DFT results

Q: What does transition-state theory on optB88-vdW//r2SCAN+rVV10 give for the reaction C5H14NSi* → CH2* + C4H12NSi* at a full inhibitor layer of (dimethylamino)trimethylsilane (bound by SiMe3(NMe2) → SiC5H14N* + ½ H2; 2.0 per nm²) on clean (100) surface of copper (1.01 nm² supercell) (remark: r2SCAN+rVV10 missed its lab check on layers' densities and losses; an unconfirmed saddle; with estimated vibrations)?
A: The E$_{a}$(forward, 250 °C) in the Arrhenius rate law is 1.12 eV, the lg(k$_{forward}$/s⁻¹) at 250 °C is 2.7 and the log10 of the forward turnover frequency in s⁻¹ at 250 °C, neglecting the reverse reaction is 2.3.